Computed values

r²SCAN shifted to the HSE06 gap gives PbTi2O6 (C2/m) a refractive index in the long-wavelength limit of 2.39, an ε∞ of 5.72, a refractive index at a wavelength of 589 nm of 2.56, a zero-frequency electronic birefringence Δn(0) of 0.135, a double refraction for 589 nm light of 0.167 and a threshold energy for direct absorption of 1 per micrometer of 2.68 eV.
r²SCAN shifted to the HSE06 gap predicts that AlFO4Se (C2/c) has a refractive index in the long-wavelength limit of 1.65, an ε∞ of 2.72, a refractive index at a wavelength of 589 nm of 1.67, a zero-frequency electronic birefringence Δn(0) of 0.009, a double refraction for 589 nm light of 0.009 and an Abbe coefficient of 62.
r²SCAN+U shifted to the HSE06 gap predicts that F6KNiPu (P312) has a refractive index in the long-wavelength limit of 1.45, an ε∞ of 2.10, a refractive index at a wavelength of 589 nm of 1.46, a zero-frequency electronic birefringence Δn(0) of 0.036, a double refraction for 589 nm light of 0.038 and an Abbe coefficient of 67.
r²SCAN+rVV10 shifted to the HSE06 gap gives C9H10AgNO3 (P21) a refractive index in the long-wavelength limit of 1.76, an ε∞ of 3.11, a refractive index at a wavelength of 589 nm of 1.80, a zero-frequency electronic birefringence Δn(0) of 0.193, a double refraction for 589 nm light of 0.216 and an Abbe coefficient of 26.